V3Hg [Pm-3n] was studied in HISS, where its computed energy gap equals 0.00 eV.
SiTe2 [C2/c] was studied in r²SCAN+D3(BJ), where its a-axis length equals 9.703 angstrom, its lattice parameter c equals 6.452 angstrom, its ρ_calc equals 4.512 g/cm^3, its mean nearest-neighbour distance equals 2.522 angstrom and its average distance between Te and its 2 nearest neighbours equals 2.523 angstrom. Measurements on SiTe2 (phase not stated) find a density of 4.39 g/cm³.
BaRhSi3 [I4mm, tetragonal] was studied in DFT (PBEsol), where its (ρλ)_ab equals 19.25 10⁻¹⁶ Ω m², its ρ0λ along c equals 16.13 10⁻¹⁶ Ω m², its Hill-averaged Poisson ratio equals 0.274, its longitudinal wave velocity of the polycrystalline aggregate equals 5.511 km s⁻¹, its shear sound speed (polycrystalline) equals 3.073 km s⁻¹ and its ΘD (elastic) equals 383.1 K.
Os3Al [Fm-3m, cubic] was studied in DFT (PBEsol) (remark: without LO-TO splitting), where its highest optical phonon frequency at Γ equals 305 cm-1.
Within r2SCAN meta-GGA, HfSi [Cmcm] is found to have a ρ_calc of 10.19 g/cm^3, a mean nearest-neighbour distance of 2.555 angstrom, an a-axis length of 3.695 angstrom, a lattice parameter b of 9.789 angstrom, a lattice parameter c of 3.722 angstrom and a mean distance between the hafnium site and the 7 closest atoms of 2.751 angstrom. As measured, HfSi (FeB type, Pnma) has a density of 10.27 g/cm³.
WMo3Se8 [P-6m2] was studied in HSE06+D3(BJ), where its computed energy gap equals 1.12 eV.
Within DFT (PBEsol), KNaPb2Br6 [R3, rhombohedral] (+1.6% [1-100] uniaxial strain) (remark: without LO-TO splitting) is found to have a highest optical phonon frequency at Γ of 145 cm-1.
HfZr2TiO8 [P-42m, tetragonal] ((100) biaxial strain, ε∥ = +1%, ε⊥ = 0) was studied in optB86b-vdW, where its computed minimum direct band gap equals 3.394 eV.